r²SCAN predicts that Ce3 La1 N6 Y2 (C2/m) has an occupation n_4f per Ce atom of 1.0, a centre of gravity of the occupied Ce 4f states with respect to the Fermi energy of -1.08 eV, an occupation n_4d per Y atom of 1.4, a centre of gravity of the occupied Y 4d states with respect to the Fermi energy of -2.81 eV, an occupation n_2p per N atom of 4.0 and a centre of gravity of the occupied N 2p states with respect to the Fermi energy of -2.84 eV.

r²SCAN predicts that Mg1 Pd2 Y2 (Immm) has an occupation n_4d per Y atom of 2.1, a centre of gravity of the occupied Y 4d states with respect to the Fermi energy of -2.12 eV, an occupation n_4d per Pd atom of 9.3 and a centre of gravity of the occupied Pd 4d states with respect to the Fermi energy of -3.57 eV.

r²SCAN gives CsCl-type MgRh (Pm-3m) an occupation n_4d per Rh atom of 8.9 and a centre of gravity of the occupied Rh 4d states with respect to the Fermi energy of -1.72 eV.

r²SCAN+rVV10 predicts that Ge1 K2 O1 S2 (C2/m) has an occupation n_3p per K atom of 6.0, an occupied K 3p band center relative to the valence band maximum of -12.47 eV, an occupation n_4s per Ge atom of 0.9, an occupied Ge 4s band center relative to the valence band maximum of -8.52 eV, an occupation n_4p per Ge atom of 1.6 and an occupied Ge 4p band center relative to the valence band maximum of -4.78 eV.

r²SCAN predicts that Zr2PtAu3 (P4mm) has an occupation n_4d per Zr atom of 3.1, a centre of gravity of the occupied Zr 4d states with respect to the Fermi energy of -3.12 eV, an occupation n_5d per Pt atom of 9.0, a centre of gravity of the occupied Pt 5d states with respect to the Fermi energy of -3.49 eV, an occupation n_5d per Au atom of 9.5 and a centre of gravity of the occupied Au 5d states with respect to the Fermi energy of -5.38 eV.

r²SCAN+rVV10 gives Au1 Cl1 K4 O1 (Cmcm) an occupation n_3p per K atom of 6.0, an occupied K 3p band center relative to the valence band maximum of -14.09 eV, an occupation n_5d per Au atom of 9.9, an occupied Au 5d band center relative to the valence band maximum of -3.50 eV, an occupation n_2p per O atom of 5.4 and an occupied O 2p band center relative to the valence band maximum of -0.54 eV.

r²SCAN+rVV10 gives C26H31N3O6 (P1) an occupation n_2p per C atom of 2.7, an occupied C 2p band center relative to the valence band maximum of -4.60 eV, an occupation n_1s per H atom of 0.7, an occupied H 1s band center relative to the valence band maximum of -4.69 eV, an occupation n_2p per O atom of 4.6 and an occupied O 2p band center relative to the valence band maximum of -3.53 eV.

r²SCAN+rVV10 predicts that Cs1 Np1 Pd1 Se3 (Cmcm) has an occupation n_5p per Cs atom of 6.0, a centre of gravity of the occupied Cs 5p states with respect to the Fermi energy of -8.52 eV, an occupation n_4d per Pd atom of 9.1, a centre of gravity of the occupied Pd 4d states with respect to the Fermi energy of -2.58 eV, an occupation n_6d per Np atom of 2.4 and an occupation n_5f per Np atom of 4.0.

r²SCAN gives Gd2 O9 W2 (Cmcm) an occupation n_5d per Gd atom of 1.1, an occupied Gd 5d band center relative to the valence band maximum of -2.58 eV, an occupation n_4f per Gd atom of 7.1, an occupied Gd 4f band center relative to the valence band maximum of -2.37 eV, an occupation n_5d per W atom of 3.0 and an occupied W 5d band center relative to the valence band maximum of -4.66 eV.

r²SCAN gives Nb2Fe3Rh (P63/mmc) an occupation n_4d per Nb atom of 4.3, a centre of gravity of the occupied Nb 4d states with respect to the Fermi energy of -2.33 eV, an occupation n_3d per Fe atom of 6.7, a centre of gravity of the occupied Fe 3d states with respect to the Fermi energy of -2.94 eV, an occupation n_4d per Rh atom of 8.2 and a centre of gravity of the occupied Rh 4d states with respect to the Fermi energy of -3.55 eV.

r²SCAN+rVV10 gives Pu2 Se6 Te1 Tl2 (C2/m) an occupation n_5s per Te atom of 2.0, an occupied Te 5s band center relative to the valence band maximum of -11.66 eV, an occupation n_5p per Te atom of 3.1, an occupation n_4p per Se atom of 4.4 and an occupied Se 4p band center relative to the valence band maximum of -2.55 eV.

r²SCAN predicts that B1 C1 Ni1 Sc1 (P4/nmm) has an occupation n_3d per Sc atom of 1.7, a centre of gravity of the occupied Sc 3d states with respect to the Fermi energy of -2.91 eV, an occupation n_3d per Ni atom of 8.8, a centre of gravity of the occupied Ni 3d states with respect to the Fermi energy of -2.47 eV, an occupation n_2p per B atom of 2.6 and an occupation n_2p per C atom of 3.4.

r²SCAN gives Ge1 Li2 Mn1 Se4 (Pc) an occupation n_3d per Mn atom of 5.3, an occupied Mn 3d band center relative to the valence band maximum of -2.39 eV, an occupation n_4s per Ge atom of 1.3, an occupied Ge 4s band center relative to the valence band maximum of -9.34 eV, an occupation n_4p per Ge atom of 2.2 and an occupation n_4p per Se atom of 4.8.

r²SCAN gives Al3 Ca5 (I4/mcm) an occupation n_3p per Al atom of 3.3 and a centre of gravity of the occupied Al 3p states with respect to the Fermi energy of -1.15 eV.

r²SCAN+rVV10 predicts that Ac2 La1 Na3 S6 (C2/m) has an occupation n_3p per S atom of 4.8 and an occupied S 3p band center relative to the valence band maximum of -1.03 eV.

r²SCAN gives Ba2 Nb1 O12 Pt3 (C2) an occupation n_5p per Ba atom of 5.9, a centre of gravity of the occupied Ba 5p states with respect to the Fermi energy of -11.78 eV, an occupation n_5d per Pt atom of 7.3, a centre of gravity of the occupied Pt 5d states with respect to the Fermi energy of -4.48 eV, an occupation n_4d per Nb atom of 2.6 and a centre of gravity of the occupied Nb 4d states with respect to the Fermi energy of -4.04 eV.